| formula | space group | case | functional | remark | result | measured |
|---|---|---|---|---|---|---|
| CuHg2BS4 | I-4 | +1.5% uniaxial strain along [100] | DFT-r2SCAN | - | mean atomic volume 19.3 A^3/atom | - |
| VZn3 | Pm-3m | - | PET-OMAD-S (machine-learned potential) | - | Voigt–Reuss–Hill shear modulus 68.49 GPa; VRH Young's modulus 175.2 GPa; elastic tensor component C11 196.4 GPa; elastic tensor component C12 99.92 GPa; elastic tensor component C44 86.62 GPa; Poisson's ratio from the Hill-averaged bulk and shear moduli 0.279 | - |
| ScAl4As5 | I-4 | - | DFT-PBEsol | - | mean atomic volume 23.8 A^3/atom | - |
| Lu2ScSn3O6 | C2/m | - | SevenNet-l3i5 (machine-learned potential) | - | Voigt–Reuss–Hill shear modulus 50.44 GPa; VRH Young's modulus 130.7 GPa; highest Γ-point phonon frequency of the simulation cell 543.8 cm^-1; mixing enthalpy with respect to R-3m ScSnO2 and R-3m LuSnO2 -1.012 meV/atom; Poisson's ratio from the Hill-averaged bulk and shear moduli 0.295; longitudinal sound velocity v_l (polycrystalline) 4.870 km/s | - |
| Sr2Y | I4/mmm | on the lattice of Sr2Ca | HISS | - | theoretical E_g 0.00 eV | - |
| HgGa2SnAs4 | I-42m | - | DFT-PBEsol | doubtful | κ_L (⊥ c, 300 K) 5.145 W/m·K | - |
| HfCuSn | P63mc | +2% uniaxial strain along [1-100], other dimensions held | DFT-r2SCAN | - | lowest zone-center optical phonon frequency (negative if imaginary) 93.57 cm^-1 | - |
| Sr4As2HBr | R-3m | - | optB88-vdW | - | bulk elastic modulus 26 GPa | - |
| MnIr5 | P2/m | - | revTPSS | - | electronic DOS in a window of about ±0.4 eV centered on the Fermi energy 0.918 states/eV per atom; near-E_F spin polarization 21.66 %; largest local magnetic moment (spin contribution) 2.778 μ_B | - |
| MgAgCu | P4/nmm | - | PET-MAD-S 1.6 (machine-learned potential) | - | elastic tensor component C44 58.44 GPa; Poisson's ratio from the Hill-averaged bulk and shear moduli 0.323; longitudinal sound velocity v_l (polycrystalline) 4.050 km/s; polycrystalline transverse sound velocity 2.070 km/s; Debye temperature from elastic constants 275.0 K | - |
| La2C2P4ClF | Pm | - | vdW-DF2 | - | formation energy per atom -1.09 eV/atom | - |
| rock-salt TiN | Fm-3m | +1% biaxial strain in the (001) plane | DFT-HSE06 | - | theoretical E_g 0.00 eV | unstrained TiN (rock-salt (B1), Fm-3m): band gap = 0 eV (a metal, no gap) |
| Ba2AuO2F | R-3m | - | DFT-r2SCAN | - | mean atomic volume 22.3 A^3/atom | - |
| In4BAs3Sb2 | Cm | - | optPBE-vdW | - | electronic DOS in a window of about ±0.2 eV centered on the Fermi energy 0.081 states/eV per atom | - |
| CaO2 | C2/c | - | GW (G0W0@r²SCAN) | - | theoretical minimum vertical band gap 6.280 eV | - |
| Sn3GeO8 | P-4m2 | - | r²SCAN+D3(BJ)-ATM | - | theoretical E_g 1.75 eV | - |
| Co2Al2Ge | P-3m1 | - | SevenNet-0 (machine-learned potential) | - | lowest zone-center optical phonon frequency (negative if imaginary) 105.1 cm^-1 | - |
| MgZnSSe | R3m | +3% biaxial strain in the (10-10) plane, other dimensions held | DFT-PBEsol | doubtful | average ε_∞ 5.625; long-wavelength index of refraction (isotropic average) 2.372 | - |
| AgS2 | Pa-3 | - | M11-L | - | theoretical E_g 0.00 eV | - |
| Cu2MgSiO4 | C2/m | - | PBE0 | - | theoretical minimum vertical band gap 3.848 eV; Voigt–Reuss–Hill shear modulus 73.53 GPa; VRH Young's modulus 191.2 GPa; Poisson's ratio from the Hill-averaged bulk and shear moduli 0.300; longitudinal sound velocity v_l (polycrystalline) 7.203 km/s; polycrystalline transverse sound velocity 3.849 km/s | - |
| InGa2NSb2 | Cm | - | DFT-r2SCAN | - | N-site bond length averaged over the 4 nearest neighbours 2.120 Å | - |
| VRh2Ag | Ama2 | - | PET-OMat-S (machine-learned potential) | - | lowest zone-center optical phonon frequency (negative if imaginary) 26.60 cm^-1 | - |
| TiGaB | P-6m2 | - | rVV10 | - | electronic DOS in a window of about ±0.4 eV centered on the Fermi energy 0.235 states/eV per atom | - |
| palladium(IV) fluoride (PdF4) | I41md | - | DFT-r2SCAN | - | a-axis length 6.580 Å; lattice constant c 5.826 Å; D_calc 4.804 g/cm3; average distance from each atom to its closest neighbor 1.883 Å; mean nearest-neighbour (NN) separation for fluorine 1.893 Å | - |